DFT results

HfTiVN3 [P3m1], neutral Ti vacancy, 24-atom cell by r2SCAN => density of states within about 0.4 eV of the Fermi level 0.402 states/eV per atom
orthorhombic Sc2Pt [Pnma] by PBEsol => density of states within about 0.4 eV of the Fermi level 1.010 states/eV per atom